With rev-vdW-DF2, we obtain for interstitial O in the Cu(100) subsurface (O adlayer at 5.1 at./nm² (3 at./cell), most weakly held atom buried at its energetically preferred site no more than 2.15 Å down, rest of the layer still on the surface) an O height above the topmost atoms of the clean surface of -1.15 Å, an O–Cu NN distance of 1.98 Å, a d(O–O) to the nearest other atom of the adlayer of 2.90 Å and a Bader effective charge of O of -1.03 e.
Calculations on subsurface O interstitial in Si-terminated C49-TiSi2(021) (axes a < c < b, the most weakly bound atom of an adsorbed layer of 9.8 O atoms/nm² (8 per cell), with the others left on the surface, most stable site 2.37 to 4.73 Å deep) with rev-vdW-DF2 (remark: the real surface would probably be partly covered by its own adatoms; the layer reconstructs the surface, and other reconstructions may be lower; a whole plane shifted sideways, so it may depend on the slab's size) yield an O height above the topmost atoms of the clean surface of -3.72 Å, an O–Si NN distance of 1.69 Å, an O–Ti NN distance of 1.99 Å, a d(O–O) to the nearest other atom of the adlayer of 4.49 Å and a Bader effective charge of O of -1.63 e.
Calculations on subsurface interstitial O under the Sc-terminated ScSi(010) surface (axes c < a < b, the most weakly bound atom of an adsorbed layer of 10.3 O atoms/nm² (6 per cell), with the others left on the surface, most stable site up to 2.15 Å deep) with rev-vdW-DF2 (remark: a whole plane shifted sideways, so it may depend on the slab's size; metastable, as a structure with another adatom moved lies lower) yield an O height above the topmost atoms of the clean surface of -0.64 Å, an O–Si NN distance of 1.75 Å, an O–Sc NN distance of 2.06 Å, a d(O–O) to the nearest other atom of the adlayer of 2.46 Å and a Bader effective charge of O of -1.47 e.
With rev-vdW-DF2, we obtain for O_ad on the (111) face of Pd (weakest-bound of 9 O_ads per cell (15.1 nm⁻²), lowest-energy site, the rest coadsorbed) (remark: metastable, as a structure with a displaced host atom lies over 1 eV lower) an O height above the topmost atoms of the clean surface of 1.20 Å, an O–Pd NN distance of 2.00 Å and a d(O–O) to the nearest other atom of the adlayer of 2.76 Å.
With rev-vdW-DF2, we obtain for sub-surface interstitial O below Co(0001) in its ferromagnetic state (O adlayer at 4.2 at./nm² (2 at./cell), most weakly held atom buried at its energetically preferred site no more than 2.15 Å down, rest of the layer still on the surface) an O height above the topmost atoms of the clean surface of -0.69 Å, an O–Co NN distance of 1.79 Å, a d(O–O) to the nearest other atom of the adlayer of 3.59 Å, a Bader effective charge of O of -1.06 e and a change in slab magnetic moment of -0.7 Bohr magnetons.
Calculations on atomic O on the Ni-terminated δ-Ni2Si(100) surface (axis convention b < a < c, θ(O) = 1.9 nm⁻², most favourable site) with rev-vdW-DF2 yield an O height above the topmost atoms of the clean surface of 0.88 Å, an O–Si NN distance of 1.64 Å, an O–Ni NN distance of 1.86 Å and a Bader effective charge of O of -1.26 e.